r2SCAN gives cubic barium zirconate a spontaneous polarization P$_s$ of 0.0 μC/cm².

r2SCAN gives BaPb$_2$BrF$_5$ (#129) an ω$_{LO}$,max of 382 cm^-1.

r2SCAN+rVV10 gives Ba$_3$SbBO$_3$ (#194) an enthalpy of formation of -2.57 eV per atom.

r2SCAN+U gives MnHfSnO$_6$ (#102) a F$_{vib}$(50 K) of 72 meV atom⁻¹, a F$_{vib}$(100 K) of 70 meV atom⁻¹, a F$_{vib}$(200 K) of 63 meV atom⁻¹, a F$_{vib}$(298 K) of 49 meV atom⁻¹, a F$_{vib}$(600 K) of -31 meV atom⁻¹ and a F$_{vib}$(1000 K) of -190 meV atom⁻¹.

r2SCAN predicts that ScGaTeO6 (P-31c) has a mean atomic volume of 11.2 Å3/atom.

r2SCAN predicts that La2Zr2O7 (C2/m) has a closest Zr–O contact distance of 1.98 Å and a closest La–O contact distance of 2.35 Å.

r2SCAN+rVV10 gives BaCa$_2$Sb$_2$ (#164) an rms vibrational amplitude of barium along a single axis at T = 298 K of 0.115 Å, an rms vibrational amplitude of calcium along a single axis at T = 298 K of 0.116 Å and an rms vibrational amplitude of antimony along a single axis at T = 298 K of 0.109 Å.

r2SCAN+U+rVV10 gives CsCrCl$_3$ (cesium chromium trichloride) (#15) (absolute temperature 300 K) a cubic anharmonicity of the forces at classical thermal amplitudes as a percentage of the harmonic term of 26, a four-phonon share of heat-carrying phonon scattering in per cent of 18 and a coherence contribution to lattice thermal conductivity in percent of 17.